{"formula": "C2Ca", "sg": "P-1", "case": "relaxed from P-1 polymorph 1", "xc": "LDA", "energy relative to the I4/mmm phase [meV atom⁻¹]": -1.25}
{"formula": "dhcp Pd", "sg": "P63/mmc", "xc": "GFN1-xTB (tight binding)", "energy relative to the I4/mmm phase [meV atom⁻¹]": -12.66}
{"formula": "Ta2O5", "sg": "Pbam", "xc": "MACE-MPA-0 (machine-learned potential)", "energy relative to the I4/mmm phase [meV atom⁻¹]": -48.60}
{"formula": "O2Si", "sg": "I4_1/amd", "xc": "BKS (force field)", "energy relative to the I4/mmm phase [meV atom⁻¹]": -201.8}
{"formula": "HgI", "sg": "Pm-3m", "xc": "rSCAN", "remark": "doubtful: it includes the strain energy of another functional's geometry", "energy relative to the I4/mmm phase [meV atom⁻¹]": 313.1}
{"formula": "hcp Cu", "sg": "P63/mmc", "xc": "EAM (force field)", "remark": "doubtful", "energy relative to the I4/mmm phase [meV atom⁻¹]": -23.37}
{"formula": "Nb2O5", "sg": "P2/m", "xc": "r2SCAN", "energy relative to the I4/mmm phase [meV atom⁻¹]": -136.2}
{"formula": "Nb2S5", "sg": "Cmmm", "xc": "PBEsol", "remark": "doubtful: it includes the strain energy of another functional's geometry", "energy relative to the I4/mmm phase [meV atom⁻¹]": -150.1}
{"formula": "AgCsO", "sg": "I4/mmm", "case": "initialized in the I-4m2 phase", "xc": "PBE", "energy relative to the I4/mmm phase [meV atom⁻¹]": 0.00}
{"formula": "NaAgO", "sg": "I4/mmm", "case": "started as I-4m2", "xc": "SevenNet-l3i5 (machine-learned potential)", "energy relative to the I4/mmm phase [meV atom⁻¹]": 0.00}
{"formula": "AgORb", "sg": "I4/mmm", "case": "initialized in the I-4 phase", "xc": "PET-MAD-S 1.6 (machine-learned potential)", "energy relative to the I4/mmm phase [meV atom⁻¹]": -1.12}
{"formula": "HgF", "sg": "F-43m", "xc": "r2SCAN", "remark": "doubtful: it includes the strain energy of another functional's geometry", "energy relative to the I4/mmm phase [meV atom⁻¹]": 455.2}
{"formula": "SrO2", "sg": "Cmcm", "xc": "revPBE", "energy relative to the I4/mmm phase [meV atom⁻¹]": -8.73}
{"formula": "BaO2", "sg": "Pnma", "xc": "SevenNet-0+D3(BJ) (machine-learned potential)", "energy relative to the I4/mmm phase [meV atom⁻¹]": 45.06}